vanadyl molybdate (Cm) by DFT (r2SCAN) -> mean combined spin moment of each V atom and the polarization it induces 0.82 Bohr magnetons
Ag(BF4)3 (R3c) by DFT (r2SCAN) -> mean combined spin moment of each Ag atom and the polarization it induces 2 Bohr magnetons
HgIrF6 (R-3) by DFT (r2SCAN) -> mean combined spin moment of each Ir atom and the polarization it induces 1 Bohr magnetons
Cu2Mn3O8 (C2) by DFT (r2SCAN) -> mean combined spin moment of each Cu atom and the polarization it induces 0.87 Bohr magnetons